Calculated properties

Compound  Symmetry  System  experiment  Theory  Bulk modulus [GPa]
Mg₂AuAlTe₄  I-42m  cell parameters taken from Mg₂AgAlTe₄  -  MACE-MPA-0 (machine-learned potential)  39
FrCrSe₂  R-3m  -  -  HSE06  45
Mg₆SnAl  P4/mmm  -  -  PBEsol  46
ScYSe₃  P2₁/m  cell parameters taken from ScBiSe₃  -  PBEsol  30
Hf₂SiGeO₈  Cmmm  -  -  MACE-MPA-0 (machine-learned potential)  212
Mg₂Zr₂Pt₃  R-3m  -  -  PET-OMat-S (machine-learned potential)  111
NiTaF₆  Fm-3m  -  -  MACE-MPA-0 (machine-learned potential)  66
CdCu₂O₃  Cmmm  -  -  MACE-MPA-0 (machine-learned potential)  123
In2AsP  Imma  -  -  PET-OMAD-S (machine-learned potential)  69
BaAu₂  P6/mmm  -  -  PBEsol  54
Mn₂Zr₂CSi₂  I4/mmm  -  -  SevenNet-l3i5 (machine-learned potential)  141
NbAuGa  P-6m2  cell parameters taken from ZrAuGa  -  PET-MAD-S 1.6 (machine-learned potential)  106
La₂YBiSb  Pmc2₁  -  -  PET-MAD-S 1.6 (machine-learned potential)  50
RbNiO₆I  P312  cell parameters taken from KNiO₆I  -  LDA+U  93
Hg₂Sn₂AsSb₃  Cm  -  -  SevenNet-l3i5 (machine-learned potential)  34
Ta7Ir  Im-3m  -  -  vdW-DF-C09  234
NiCu₆In  P-6m2  -  -  PET-OMat-S (machine-learned potential)  136
MnIr2Al3  P4/mmm  -  -  MACE-MPA-0 (machine-learned potential)  163
TlLuTe₂  P6₃/mmc  cell parameters taken from CsLuTe₂  -  CAM-B3LYP+SOC  18
Pd2AgSn  P4/mmm  -  -  PBEsol  152
NbTi₄N₅  I4/mmm  -  -  r²SCAN  302
Ca2YSe3  P-3m1  on the lattice of Ca2YS3  -  PBEsol  101
rock salt CsCl  Fm-3m  -  CsCl (cubic, Pm-3m): bulk modulus 18 GPa (polycrystal, 293 K)  r²SCAN  15
SrAgIn  P-62m  -  -  PBEsol  45